EAM (force field) predicts that W3Ta5 (Im-3m) has an atomic volume of 17.0 Å³/atom.

DFT (r2SCAN) gives Sn3TeSe3 (P2_1/m) an atomic volume of 30.3 Å³/atom.

hybrid DFT (HSE06) gives Ca5SrS6 (C2/m) an atomic volume of 23.9 Å³/atom.

HSE12s predicts that Sc3Li5 (Cmmm) has an atomic volume of 21.6 Å³/atom.

hybrid DFT (HSE06) predicts that HfZr3Se4H8 (R3m) has an atomic volume of 12.1 Å³/atom.

DFT (PBEsol) predicts that In2AuNi2 (P4/mbm) has an atomic volume of 15.7 Å³/atom.

PET-OMat-S (machine-learned potential) predicts that In3Mg8 (C2/m) has an atomic volume of 22.9 Å³/atom.

hybrid DFT (HSE06) predicts that SrBaSi (F-43m) has an atomic volume of 40.1 Å³/atom.

DFT (PBEsol) predicts that Pb5STe4 (Immm) has an atomic volume of 31.9 Å³/atom.

DFT (r2SCAN) gives AlInAs2 (P3m1) an atomic volume of 25.5 Å³/atom.

MACE-MPA-0 (machine-learned potential) predicts that TaV8Mo (C2/m) has an atomic volume of 14.1 Å³/atom.

PET-OMat-S (machine-learned potential) predicts that Sn2Si7C3 (Cm) has an atomic volume of 16.7 Å³/atom.